Computed values

Formula; Symmetry; System; Method; Remark; Result
C; Fd-3m; Ge on C's site next to interstitial C, charge -1, spin 1/2, about Cs symmetry, nucleus: C with 4 C at 1.44 to 1.60 Å, 2.26 Å from the atom with the most spin, mean of 2 alike; r2SCAN on HSE06 geometries; in a test radical the isotropic part was over 25% off the all-electron value; "isotropic ¹³C hyperfine coupling constant 34.9 MHz; ¹³C anisotropic hyperfine parameter b (A∥ = a + 2b) 3.49 MHz"
4H-silicon carbide; -; Be_Si-Ti_Si, 4H polytype, charge 0, spin 1, on the hexagonal site of Si and the quasi-cubic site of Si, about Cs symmetry, nucleus: C with 1 Be at 1.79 Å, 2 Si at 1.85 Å and 1 Ti at 2.01 Å, 3.03 Å from the atom with the most spin; PBEsol on HSE06 geometries; -; "isotropic ¹³C hyperfine coupling constant 11.5 MHz; ¹³C anisotropic hyperfine parameter b (A∥ = a + 2b) 8.64 MHz; net spin within the atom's Voronoi cell 0.210 electrons"